Calculated properties

| compound | space group | theory | remark | result |
|---|---|---|---|---|
| RbYSe2 | R-3m | r2SCAN+rVV10 | - | crystal density 4.57 g/cm^3; formation energy with respect to competing phases -173 meV per atom; cohesion energy 4.69 eV/atom |
| ZnO doped to 10^19.7 cm⁻³ with lithium, grown at 1200 °C in 10^0 bar of hydrogen with the anion chemical potential a fraction 1 of the way from the anion-poor to the anion-rich limit, and subsequently annealed at 900 °C | - | r2SCAN | hydrogen from H2 or its compound with the anion, whichever gives it the lower chemical potential | Fermi level at 300 K 0.0883 eV; log₁₀ solid solubility (cm⁻³) 21.08; dopant chemical potential relative to saturation -0.794 eV |
| Ir4BaB4 | P4_2/n | PBE | - | total magnetic moment per atom 0.00 μ_B/atom |
| La4C2F5 | Immm | r2SCAN+rVV10 | - | average volume per atom 18.3 Å³/atom |